Simulation summary

cesium copper manganese chloride Cs<sub>2</sub>CuMnCl<sub>6</sub> (I4/mmm, tetragonal), (100) surface, 3.6 Å slab by HISS -> ionization energy 7.70 eV
CdGeK<sub>2</sub>Se<sub>4</sub>, film with its surfaces parallel to the (100) planes, approximately 8 Å thick, indexed in the ordered unit cell, with Te on the outermost Se sites by PBEsol+D3(BJ) -> ionization energy 5.07 eV
GeNi<sub>3</sub>Si<sub>2</sub>Ti<sub>3</sub>, film with its surfaces parallel to the (10-10) planes, approximately 10 Å thick, indexed in the unit cell of the ordered structure by r²SCAN -> density of states within about 0.2 eV of the Fermi level 0.675 states/eV per atom
AgBrH<sub>3</sub>N (P2<sub>1</sub>/m, monoclinic), substitutional carbon impurity at the nitrogen site, 1 out of 12 by SCAN+rVV10 (remark: doubtful: it includes the strain energy of another functional's geometry) -> substitution energy 2.72 eV
RhAuIn4 (P4/mmm), (101) surface, 14.8 Å film by HSEsol -> work function 4.15 eV
beta-Hg, neutral carbon interstitial defect, 32-atom cell, chemical potentials of the pure elements by r²SCAN (remark: doubtful: it relaxed to a cell whose proportions differ from the given one's by over 8%) -> formation energy 4.60 eV
Cu<sub>2</sub>Ga<sub>2</sub>NiPdZr<sub>2</sub> (P-4m2, tetragonal), neutral vacant copper site (14-fold site), 32-atom simulation cell by GAM -> density of states within about 0.4 eV of the Fermi level 0.456 states/eV per atom
Pt-Cu-In compound Pt<sub>2</sub>CuIn (I4/mmm, tetragonal), (100) surface, 8.1 Å slab by HSE -> calculated band gap 0.00 eV